Computed values

formula; symmetry; case; functional; remark; principal ⁷⁵As hyperfine value (smallest in size) [MHz]; principal ⁷⁵As hyperfine value (middle in size) [MHz]; principal ⁷⁵As hyperfine value (largest in size) [MHz]
zinc-blende GaAs; F-43m; As on Ga's site next to Be on Ga's site, charge 0, spin 1/2, about Cs symmetry, nucleus: As with 3 Ga at 2.46 to 2.47 Å and 1 As at 2.58 Å, with the most spin; HSE06 hybrid DFT; "the isotropic part lacks core polarization; in a test radical the isotropic part was over 25% off the all-electron value"; 189; 190; 395